DFT results

Within PBE+D3(BJ), WS2 in P63/mmc (-3% biaxial strain in the (0001) plane) is found to have a total (electronic + ionic) dielectric constant of 11.6.

Within GGA-PBEsol, K2MgH4 in I4/mmm (+2.4% biaxial strain in the (001) plane) is found to have a total (electronic + ionic) dielectric constant of 8.5.

Within GGA-PBEsol, Al2AsSb in Pmn21 (remark: doubtful) is found to have a total (electronic + ionic) dielectric constant of 12.9.

GaAlP2 in P-4m2 was studied in GGA-PBEsol, where its total (electronic + ionic) dielectric constant equals 11.6.

MgZnO2 in R3m (+2% biaxial strain in the (0001) plane) was studied in GGA-PBE, where its total (electronic + ionic) dielectric constant equals 8.3.

Within GGA-PBE, Na2Te in Fm-3m (+2.4% uniaxial strain along [111], other dimensions held) is found to have a total (electronic + ionic) dielectric constant of 8.4.

Within GGA-PBE, ScAlN2 in P4/mmm (at 6 GPa) (remark: doubtful) is found to have a total (electronic + ionic) dielectric constant of 66.0.

Within GGA-PBEsol, CdAs2O6 in P-31m (+0.75% biaxial strain in the (0001) plane) is found to have a total (electronic + ionic) dielectric constant of 11.4.